Calculated properties

1. HfZr2TiS8 (P2, No. 3), 2D form, number of layers: 2: TPSS E_vac − E_VBM 6.34 eV
2. In4Se3S, sheet: r2SCAN+D3(BJ) (remark: doubtful) E_vac − E_VBM 6.36 eV
3. Ca2ZrO4 (Pbam, No. 55), (100)-oriented surface, 8.5 Å thick film: r²SCAN E_vac − E_VBM 5.84 eV
4. Ga6P5Sb (Cm), (010) surface, 11.7 Å film: mBEEF E_vac − E_VBM 5.21 eV
5. gallium monophosphide (P42/mnm, No. 136), (001)-oriented surface, 7.7 Å thick film: r²SCAN E_vac − E_VBM 5.75 eV; vs lab value: GaP (F-43m): ionisation energy 5.83 eV (photothreshold)
6. PbBi2Po4 (R-3m, No. 166), 2D form, number of layers: 2: HISS E_vac − E_VBM 5.09 eV
7. AgZnPO4 (I-4), (100) surface, 10.2 Å film: r2SCAN+rVV10 E_vac − E_VBM 7.15 eV
8. AgCd2AlSe4 (I-42m), (100) surface, 6.0 Å film: r²SCAN E_vac − E_VBM 6.00 eV
9. BeZn3SeTe3 (Cm), (010) surface, 8.3 Å film: HSE06 E_vac − E_VBM 5.91 eV
10. LiSrBi (P4/nmm, No. 129), (100)-oriented surface, 7.2 Å thick film: r²SCAN E_vac − E_VBM 3.17 eV
11. TlHBr2 (I4/mcm, No. 140), (100)-oriented surface, 3.7 Å thick film: r²SCAN E_vac − E_VBM 6.67 eV
12. AcOH (R-3m, No. 166), (10-10)-oriented surface, 6.0 Å thick film: BEEF-vdW E_vac − E_VBM 4.21 eV
13. LiMgCl2Br (P21/m), (100) surface, 12.5 Å film: rVV10 E_vac − E_VBM 7.19 eV
14. Sc3GaN4 (C2/m, No. 12), (010)-oriented surface, 7.8 Å thick film: PBEsol E_vac − E_VBM 3.61 eV
15. Mg4ZnSe5 (R3m), (11-20) surface, 8.3 Å film: LDA E_vac − E_VBM 6.25 eV
16. SrTcO3 (C2/m, No. 12), (100)-oriented surface, 12.2 Å thick film: HSE06 E_vac − E_VBM 4.16 eV
17. Mg3Zn3S5Se (Cm, No. 8), (010)-oriented surface, 17.7 Å thick film: LDA E_vac − E_VBM 6.25 eV
18. ScInZnSe3 (P21/m, No. 11), (010)-oriented surface, 7.8 Å thick film: PBEsol E_vac − E_VBM 4.91 eV
19. HgP2 (P63/mmc), (11-20) surface, 4.9 Å film: HSE06 (remark: doubtful: this k-mesh is coarse for a metal) E_vac − E_VBM 4.87 eV
20. TiSnPtS6 (R3, No. 146), 2D form, number of layers: 2: r2SCAN+D3(BJ) (remark: doubtful: the cells may differ in a second way, such as a distortion that only some of them made, so their differences needn't come from the stated change) E_vac − E_VBM 6.82 eV
21. fluorite calcium difluoride, (311)-oriented surface, 6.5 Å thick film: LDA E_vac − E_VBM 8.49 eV; vs lab value: CaF2 (Fm-3m): ionisation energy 11.96 eV (printed as work function, counted from valence band top)
22. Sr2Sn3O8 (C2/m, No. 12), (110)-oriented surface, 16.7 Å thick film: HISS E_vac − E_VBM 7.10 eV
23. HfSn2Se6, sheet: r²SCAN E_vac − E_VBM 6.47 eV
24. zinc tungsten oxide (P21/c, No. 14), (010)-oriented surface, 4.7 Å thick film: HSE06 E_vac − E_VBM 8.17 eV